Computed values

compound; space group; system; theory; result
InAl2P3; P3m1; +1% biaxial strain in the (0001) plane; PET-MAD-S 1.6 (machine-learned potential); "energy relative to the unstrained cell 2.148 meV/atom; mean in-plane stress, positive in tension 1.547 GPa"
cubic HfCo4Pt; F-43m, no. 216; -; hybrid DFT (HSE06); energy of formation -0.47 eV/atom
orthorhombic TiTaRuAl; Pmmm, no. 47; -; hybrid DFT (HSE06); volume 15.4 Å³/atom
trigonal ZrPdTe4; P-3m1, no. 164; -; DFT (LDA); density of states within about 0.2 eV of the Fermi level 0.358 states/eV per atom